DFT results

formula & symmetry & functional & B/G & P-wave velocity V$_{P}$ [km s⁻¹] & v$_{t}$ [km s⁻¹] & average sound velocity [km s⁻¹] & Debye temperature [K] & minimum lattice thermal conductivity κ$_{min}$ [W m-1 K-1] \\
\hline
Th(C2O4)2·2H2O & C2/c & r2SCAN+rVV10 & 2.31 & 4.38 & 2.29 & 2.57 & 345 & 1.0 \\